Calculated properties

## gas-phase insertion pathway from SnCl₄ + SiHCl to Sn(SiHCl₂)Cl₃
ωB97X-D3(BJ) results
Hirshfeld partial charge on Sn in the reaction product: 0.43 e
Hirshfeld partial charge on Si in the reaction product: 0.28 e